Calculated properties

## HfO2 (Pca2_1), (C_O–Ti_Hf) defect complex, charge -1, spin 1/2, on the O site with 3 Hf at a mean 2.10 Å, about C1 symmetry, nucleus: O with 3 Hf at 2.04 to 2.13 Å, 2.92 Å from the atom with the most spin
r2SCAN on HSE06 geometries results
remark: this charge is never the stable one; the electron may be partly the host's own
quadrupole coupling eQVzz/h of ¹⁷O: 1.70 MHz
net spin on the atom (in its Voronoi cell): 0.016 electrons

## tetragonal SrTiO3, Pd_Ti, charge -2, spin 1, about Ci symmetry, nucleus: O with 1 Ti at 1.80 Å, 1 Pd at 2.12 Å and 4 Sr at 2.64 to 2.89 Å, 2.12 Å from the atom with the most spin, mean of 6 alike
r2SCAN on HSE06 geometries results
remark: some of the distortion may be the host's own
quadrupole coupling eQVzz/h of ¹⁷O: -1.90 MHz
net spin on the atom (in its Voronoi cell): 0.083 electrons

## HfZrO4 (Pc), (La_Zr–Ta_Hf) defect complex, polar orthorhombic phase, Hf and Zr in alternate (001) planes, charge +1, spin 1/2, about C1 symmetry, nucleus: O with 1 O at 2.07 Å, 1 Hf at 2.08 Å, 1 Zr at 2.12 Å and 1 La at 2.32 Å, with the most spin
r2SCAN on HSE06 geometries results
remark: a lower, rearranged state exists
quadrupole coupling eQVzz/h of ¹⁷O: -8.10 MHz
net spin on the atom (in its Voronoi cell): 0.491 electrons

## monoclinic ZrO2 (P2_1/c), (La_Zr–La_Zr) defect complex, charge -1, spin 1/2, about C1 symmetry, nucleus: O with 3 Zr at 2.06 to 2.15 Å, 2.56 Å from the atom with the most spin
r2SCAN on HSE06 geometries results
remark: this charge is never the stable one; the sign means little, as η is near 1
quadrupole coupling eQVzz/h of ¹⁷O: 1.18 MHz

## MgO (Fm-3m), Ge_Mg, charge +1, spin 1/2, about Oh symmetry, nucleus: O with 1 Ge at 2.08 Å and 5 Mg at 2.13 to 2.15 Å, 2.08 Å from the atom with the most spin, mean of 6 alike
r2SCAN on HSE06 geometries results
remark: this charge is never the stable one
quadrupole coupling eQVzz/h of ¹⁷O: -2.74 MHz
net spin on the atom (in its Voronoi cell): 0.093 electrons

## α-quartz SiO2 (P3221), Hf on Si's site next to N on O's site, charge +1, spin 1, about C1 symmetry, nucleus: O with 1 Si at 1.61 Å and 1 Hf at 1.91 Å, 2.78 Å from the atom with the most spin
r2SCAN on HSE06 geometries results
quadrupole coupling eQVzz/h of ¹⁷O: -2.42 MHz
net spin on the atom (in its Voronoi cell): 0.026 electrons

## ZrSiO4 (I4_1/amd), (N_O–P_Si) defect complex, charge -1, spin 1/2, about C1 symmetry, nucleus: O with 1 Si at 1.61 Å and 2 Zr at 2.19 to 2.20 Å, 2.2 Å from the atom with the most spin
HSE06 results
remark: this charge is never the stable one; the sign means little, as η is near 1
quadrupole coupling eQVzz/h of ¹⁷O: -2.74 MHz
field-gradient asymmetry η: 0.96

## bixbyite Y2O3, (Zr_Y–H_i) defect complex, charge -1, spin 1/2, on the Y site with 6 O at a mean 2.28 Å, about C1 symmetry, nucleus: O with 1 Zr at 2.15 Å and 3 Y at 2.26 to 2.36 Å, 2.15 Å from the atom with the most spin
r2SCAN on HSE06 geometries results
quadrupole coupling eQVzz/h of ¹⁷O: -0.81 MHz
net spin on the atom (in its Voronoi cell): 0.058 electrons

## alpha-Al2O3, (Ga_Al–V_Al) defect complex, charge 0, spin 3/2, about C1 symmetry, nucleus: O with 2 Al at 1.87 to 1.93 Å and 1 Ga at 2.03 Å, with the most spin
r2SCAN on HSE06 geometries results
remark: a state with opposed spins is lower; the ground state is unsure
quadrupole coupling eQVzz/h of ¹⁷O: -11.4 MHz
net spin on the atom (in its Voronoi cell): 0.699 electrons

## zircon-type HfSiO4, (F_O–H_i) defect complex, charge +1, spin 1/2, about C1 symmetry, nucleus: O with 1 Si at 1.64 Å, 1 H at 1.82 Å and 2 Hf at 2.14 to 2.29 Å, 1.82 Å from the atom with the most spin
r2SCAN on HSE06 geometries results
remark: this charge is never the stable one
quadrupole coupling eQVzz/h of ¹⁷O: -2.24 MHz
net spin on the atom (in its Voronoi cell): 0.123 electrons

## B4 ZnO, Mo_Zn, charge +3, spin 1/2, about Cs symmetry, nucleus: O with 4 Zn at 1.94 to 1.98 Å, 4.02 Å from the atom with the most spin, mean of 2 alike
PBEsol on HSE06 geometries results
remark: the sign means little, as η is near 1
quadrupole coupling eQVzz/h of ¹⁷O: -0.33 MHz

## rutile TiO2 (P42/mnm), Co on Ti's site, charge +1, spin 1, about C1 symmetry, nucleus: O with 1 Co at 1.81 Å and 2 Ti at 2.21 to 2.23 Å, with the most spin, mean of 2 alike
r2SCAN on HSE06 geometries results
remark: this charge is never the stable one
quadrupole coupling eQVzz/h of ¹⁷O: -6.19 MHz
net spin on the atom (in its Voronoi cell): 0.602 electrons